clean RuAl(110), I atom (bonded to Si, and to Ru of the surface; one of 2 alike) of intact adsorbed SiH2I2, at a coverage of 1.00/nm²
functional: r²SCAN on r²SCAN+rVV10 geometries
remark: at best metastable, as a reacted form is lower
ground-state partial charge on I from Bader analysis: -0.42 e
Bader charge of I with the core hole (hole charge included): -0.06 e
increase in the adsorbate's Bader electron population with the core hole (an overestimate of the charge transfer): 0.75

pristine (0001) facet of alpha-Al2O3, band of the Hf-Cl stretch of Cl bonded to Hf (one mode per cell) at the reacting site after the step HfCl4 → HfCl3* + Cl*, slab model with a cell area of 1.4 nm²
functional: r²SCAN+rVV10
remark: the product may have lower forms; less sure, as it couples to atoms that were held
portion of the band attributable to the stated motion: 70 %

H-covered Si(001)-2×1, reaction Si2H6(g) + H* → SiH3* + SiH4(g) (exchange with a surface group; the molecule's Si atom gives one of its own H atoms to the leaving group, and takes the surface's) at a surface Si atom, 2.36 nm² cell
functional: r²SCAN+rVV10
remark: not checked against measurements
activation energy with respect to the adsorbed reactant: 1.87 eV
ΔETS with reactants at infinite separation as reference: 1.53 eV
Eb,rev referenced to the adsorbed products: 1.96 eV
effective energy barrier including the desorption step (largest climb from any state to any later state): 1.87 eV

α-cristobalite SiO2(101) surface with 4.9 single silanol groups per nm², surface O atom (bonded to H and Si, and to Zr of the adsorbate; 0.1 Å above the adsorbate-free surface's top heavy atom) beside the adsorbed product of the step O-H* + Zr(NMe2)4 → O-Zr(NMe2)3* + HNMe2, at a coverage of 0.61/nm²
functional: r²SCAN ΔSCF on r²SCAN+rVV10 geometries
remark: its lab check passed, but had no case like this; the product may have lower forms
BE(O 1s) relative to E_vac of the surface prior to adsorption (single-line experimental calibration): 538.95 eV
O 1s BE shift from the substrate signal: 0.98 eV
O 1s XPS shift due to initial-state effects, measured from the substrate's own peak: 0.83 eV
final-state component of the O 1s CLS (referenced to the substrate line): 0.15 eV

gaseous BMe3(NCMe)⁺, doublet, cation of: (acetonitrile)trimethylboron
functional: ωB97X-D3(BJ)
smallest boron–carbon internuclear separation (central atom to ligand): 1.572 Å
maximum B–C distance (central atom to ligand): 2.059 Å
d(B–N): 1.558 Å
minimum C-B-C angle: 101 °
largest angle subtended at B by two C atoms: 126 °
smallest angle subtended at boron by its carbon and nitrogen neighbours: 99 °

rhombohedral-stacked WSe2 bilayer in the AbA BcB configuration, registry given bottom first, anions in caps, symmetric dual-gate FET doping, electronic T = 300 K, frozen ions
functional: r²SCAN+rVV10
remark: not checked against measurements; rough if the carriers fill a light pocket
Fermi level relative to the valence band maximum at a hole density of 3×10¹³ cm⁻²: -55 meV
Fermi level relative to the valence band maximum at a hole density of 1×10¹³ cm⁻²: -3 meV
Fermi level relative to the valence band maximum at a hole density of 0.3×10¹³ cm⁻²: 36 meV
Fermi energy minus conduction-band-edge energy for a 2D electron concentration of 0.3×10¹³ cm⁻²: -74 meV
Fermi energy minus conduction-band-edge energy for a 2D electron concentration of 1×10¹³ cm⁻²: -41 meV
Fermi energy minus conduction-band-edge energy for a 2D electron concentration of 3×10¹³ cm⁻²: -5 meV

gaseous Hf(SMe)3, name: tris(methanethiolato)hafnium
functional: ωB97M-V//ωB97X-D3(BJ)
remark: not checked against measurements
adiabatic IE with rearrangement upon ionization: 6.16 eV

W2N in I41/amd, randomly placed N vacancies, 3.1 per 100 lattice sites, or 9% of the N sites
functional: DFT-PBEsol
volumetric mass density: 17.9 g/cm^3
ΔV/V0 vs. the defect-free crystal with equal site count (uncertainty ≥ 0.5 percentage points): -1.0 %

Ga-As hydrolysis step in acidic wet etching of GaAs (modeled by the Ga(OH)2(H2O)-AsH2 cluster) with aqueous H3O⁺, hydrolysis in 1 M etchant with 4 extra explicit solvent waters
functional: LC-ωPBE-D3(BJ)/SMD//B3LYP-D4
remark: this method missed its lab check; the metal has fewer neighbors than in many solids, so may react far more easily than its film; the metal may hold too few waters; ωB97M-V's barriers on metals are below measured ones
ΔG‡(25 °C, largest rise from reactants or any earlier minimum): 61.9 kJ mol⁻¹
log10 of the per-bond transition state theory rate in s⁻¹ at 25 °C in 1 M etchant: 1.9

SiIOCH(CH3)2* dissociation to CH3CH(CH3)O* + SiI* on Si-terminated TiSi2 (C54) (111)
functional: harmonic transition-state theory on r²SCAN+rVV10//rev-vdW-DF2
remark: the same calculation in rev-vdW-DF2 missed its lab check on barriers
lg(k_fwd/s⁻¹) at 200 °C: 3.7
lg(k_fwd/s⁻¹) at 300 °C: 5.1
lg(k_fwd/s⁻¹) at 400 °C: 6.1
log10 of the reverse rate coefficient in s⁻¹ per surface site at 300 °C, for unit coverages of the reacting species: 7.1

(001)-oriented polar orthorhombic Hf0.5Zr0.5O2 (space group Pca2_1) between short-circuited titanium-terminated TiN(111) electrodes, 8 cation planes thick, ordered alloy, rock-salt TiN strained to fit the film, abrupt single-domain model, polarization counted from cubic fluorite, with 1/6 O added for each outermost cation at its top interface
functional: r²SCAN+rVV10
remark: not checked against measurements; sensitive to spin; such voltages were far off in lab checks, mostly with the wrong sign
built-in voltage (ΦBn,top − ΦBn,bottom)/q at D = 0: 0.13 V

out-diffusion of nitrogen at the stepped (321) surface of molybdenum, 1.8 nitrogen atoms per square nanometer, reaching the best surface site from the best buried site no deeper than 2.15 Å
functional: BEEF-vdW + harmonic transition-state theory on rescaled rev-vdW-DF2 geometries and vibrations
log10 k (k in s⁻¹) at 200 °C: 4.5
log10 k (k in s⁻¹) at 300 °C: 6.0
log10 k (k in s⁻¹) at 400 °C: 7.0

bare W(110), tricarbonyl(2,3-dimethylbutadiene)ruthenium adsorbed, 1.13 nm² cell
functional: r²SCAN+rVV10
shift in the slab cell's dipole moment caused by adsorption (positive end towards vacuum counted as positive): 0.59 e Å
ΔΦ: -0.95 eV
zero-point energy (ZPE) contribution to the adsorption energy: -0.05 eV
entropy of adsorption in the harmonic approximation at 250 °C and 1 bar: -264 J/(mol K)

dissociative electron attachment to gas-phase HCNH yielding H⁻ and HCN, parent molecule: iminomethyl radical
functional: B2GP-PLYP-D3(BJ)//ωB97X-D3(BJ)
remark: not checked against measurements
thermochemical onset at 0 K: 0.20 eV

the reaction AlBr2I* → AlBrI* + Br* on Al-terminated Al3Ti(110)
functional: RPBE//rev-vdW-DF2
remark: this method puts whole depositions too far uphill
energy change of the surface reaction, each species adsorbed on its own: -0.04 eV

In-Ga-Zn oxide (amorphous, 3:1:1 metal atomic ratio), Ga atom (bonded to 4 O; 3.53 Å from the defect) at interstitial H (charge +1; as a hydroxyl; nearest metals Zn at 2.5 Å, In at 2.7 Å, Zn at 2.7 Å, In at 2.8 Å and Zn at 2.8 Å)
functional: LAK on r²SCAN geometries
remark: such values missed their lab check; a learned potential made the glass
NQCC C_Q for Ga-71: 16.5 MHz